DFT results

| compound | symmetry | theory | result |
|---|---|---|---|
| trigonal Zr3C2Cl2 | P-3m1 | r²SCAN | photon-energy span of the optically clear window above the lowest-lying plasmon mode 0.00 eV; width of the photon-energy interval showing hyperbolic behaviour 0.00 eV; C* (CIE L*C*h) 14; L* 50; CIE a* 11; CIELAB yellow-blue coordinate b* -8 |
| trigonal CaY5P2S4 | P-3m1 | r²SCAN | photon-energy span of the optically clear window above the lowest-lying plasmon mode 0.46 eV; width of the photon-energy interval showing hyperbolic behaviour 0.13 eV; C* (CIE L*C*h) 33; L* 34; CIE a* 22; CIELAB yellow-blue coordinate b* -24 |
| rhombohedral ZnSc8Hf3Zr4N16 | R3m | r²SCAN | photon-energy span of the optically clear window above the lowest-lying plasmon mode 0.53 eV; width of the photon-energy interval showing hyperbolic behaviour 0.00 eV; C* (CIE L*C*h) 61; L* 49; CIE a* 61; CIELAB yellow-blue coordinate b* 5 |
| cubic Na3Li29Cu10Al22 | I-43m | r²SCAN | photon-energy span of the optically clear window above the lowest-lying plasmon mode 0.00 eV; width of the photon-energy interval showing hyperbolic behaviour 0.00 eV; C* (CIE L*C*h) 34; L* 62; CIE a* 27; CIELAB yellow-blue coordinate b* -21 |
| NaBi3 | P4/mmm | r²SCAN | photon-energy span of the optically clear window above the lowest-lying plasmon mode 0.15 eV; width of the photon-energy interval showing hyperbolic behaviour 0.35 eV; C* (CIE L*C*h) 1; L* 96; CIE a* 0.00; CIELAB yellow-blue coordinate b* 1 |
| tetragonal LiPo4Te3 | P4/nmm | r²SCAN | photon-energy span of the optically clear window above the lowest-lying plasmon mode 0.47 eV; width of the photon-energy interval showing hyperbolic behaviour 1.02 eV; C* (CIE L*C*h) 2; L* 96; CIE a* -1; CIELAB yellow-blue coordinate b* 2 |
| CaYCu2O4 | I4/mmm | r²SCAN | photon-energy span of the optically clear window above the lowest-lying plasmon mode 0.24 eV; width of the photon-energy interval showing hyperbolic behaviour 1.12 eV; C* (CIE L*C*h) 9; L* 42; CIE a* -8; CIELAB yellow-blue coordinate b* -2 |
| monoclinic Mg15Ti2O14NF4 | Pm | r²SCAN | photon-energy span of the optically clear window above the lowest-lying plasmon mode 0.21 eV; width of the photon-energy interval showing hyperbolic behaviour 0.83 eV; C* (CIE L*C*h) 11; L* 35; CIE a* 7; CIELAB yellow-blue coordinate b* 8 |
| orthorhombic NaMo3O8 | Amm2 | r²SCAN | photon-energy span of the optically clear window above the lowest-lying plasmon mode 0.92 eV; width of the photon-energy interval showing hyperbolic behaviour 0.02 eV; C* (CIE L*C*h) 88; L* 76; CIE a* 17; CIELAB yellow-blue coordinate b* 87 |
| rhombohedral Y3Sc4Se8 | R-3m | r²SCAN | photon-energy span of the optically clear window above the lowest-lying plasmon mode 0.00 eV; width of the photon-energy interval showing hyperbolic behaviour 0.00 eV; C* (CIE L*C*h) 29; L* 38; CIE a* 27; CIELAB yellow-blue coordinate b* -10 |
| tetragonal LaTiN2 | P4/nmm | r2SCAN+rVV10 | photon-energy span of the optically clear window above the lowest-lying plasmon mode 0.00 eV; width of the photon-energy interval showing hyperbolic behaviour 0.00 eV; C* (CIE L*C*h) 36; L* 54; CIE a* 35; CIELAB yellow-blue coordinate b* 4 |
| Nd14Cu2P6S7 | R-3m | r²SCAN | photon-energy span of the optically clear window above the lowest-lying plasmon mode 0.00 eV; width of the photon-energy interval showing hyperbolic behaviour 0.00 eV; C* (CIE L*C*h) 20; L* 46; CIE a* -6; CIELAB yellow-blue coordinate b* -19 |
| TlCu4S3 | P4/mmm | r²SCAN | photon-energy span of the optically clear window above the lowest-lying plasmon mode 0.38 eV; width of the photon-energy interval showing hyperbolic behaviour 0.27 eV; C* (CIE L*C*h) 7; L* 61; CIE a* -5; CIELAB yellow-blue coordinate b* 6 |
| orthorhombic Ge4NbWN8 | Pmma | r²SCAN | photon-energy span of the optically clear window above the lowest-lying plasmon mode 1.51 eV; width of the photon-energy interval showing hyperbolic behaviour 0.32 eV; C* (CIE L*C*h) 3; L* 55; CIE a* 2; CIELAB yellow-blue coordinate b* -2 |
| rhombohedral K12WO6 | R-3 | r²SCAN | photon-energy span of the optically clear window above the lowest-lying plasmon mode 2.46 eV; width of the photon-energy interval showing hyperbolic behaviour 0.00 eV; C* (CIE L*C*h) 60; L* 53; CIE a* 19; CIELAB yellow-blue coordinate b* 57 |
| Sc5O7 | C2/m | r²SCAN | photon-energy span of the optically clear window above the lowest-lying plasmon mode 0.00 eV; width of the photon-energy interval showing hyperbolic behaviour 0.26 eV; C* (CIE L*C*h) 10; L* 30; CIE a* 6; CIELAB yellow-blue coordinate b* -8 |
| tetragonal LiZrSe2 | I4_1/amd | r²SCAN | photon-energy span of the optically clear window above the lowest-lying plasmon mode 0.00 eV; width of the photon-energy interval showing hyperbolic behaviour 0.78 eV; C* (CIE L*C*h) 9; L* 51; CIE a* 2; CIELAB yellow-blue coordinate b* -9 |
| rhombohedral CaY3Te3I2 | R3m | r2SCAN+rVV10 | photon-energy span of the optically clear window above the lowest-lying plasmon mode 0.00 eV; width of the photon-energy interval showing hyperbolic behaviour 0.56 eV; C* (CIE L*C*h) 40; L* 53; CIE a* 33; CIELAB yellow-blue coordinate b* 23 |
| orthorhombic CaTm5MgS8 | Immm | r²SCAN | photon-energy span of the optically clear window above the lowest-lying plasmon mode 0.19 eV; width of the photon-energy interval showing hyperbolic behaviour 0.03 eV; C* (CIE L*C*h) 25; L* 37; CIE a* 23; CIELAB yellow-blue coordinate b* 10 |
| Mg4Cu3ZnGe4 | P-43m | r2SCAN+rVV10 | photon-energy span of the optically clear window above the lowest-lying plasmon mode 0.00 eV; width of the photon-energy interval showing hyperbolic behaviour 0.00 eV; C* (CIE L*C*h) 32; L* 52; CIE a* 9; CIELAB yellow-blue coordinate b* -31 |
| monoclinic CaZr2N3 | C2/m | r²SCAN | photon-energy span of the optically clear window above the lowest-lying plasmon mode 0.74 eV; width of the photon-energy interval showing hyperbolic behaviour 0.00 eV; C* (CIE L*C*h) 34; L* 35; CIE a* 14; CIELAB yellow-blue coordinate b* -31 |
| cubic Sr2AlRhO6 | Fm-3m | r²SCAN | photon-energy span of the optically clear window above the lowest-lying plasmon mode 0.16 eV; C* (CIE L*C*h) 11; L* 39; CIE a* 9; CIELAB yellow-blue coordinate b* 5; minimum ħω_p over polarizations 0.38 eV |
| Li2PtAl3O6 | R-3m | r²SCAN | photon-energy span of the optically clear window above the lowest-lying plasmon mode 0.00 eV; width of the photon-energy interval showing hyperbolic behaviour 1.17 eV; C* (CIE L*C*h) 8; L* 42; CIE a* 1; CIELAB yellow-blue coordinate b* -8 |
| Li2H | Pbcn | r2SCAN+rVV10 | photon-energy span of the optically clear window above the lowest-lying plasmon mode 0.00 eV; width of the photon-energy interval showing hyperbolic behaviour 0.01 eV; C* (CIE L*C*h) 27; L* 59; CIE a* 21; CIELAB yellow-blue coordinate b* 16 |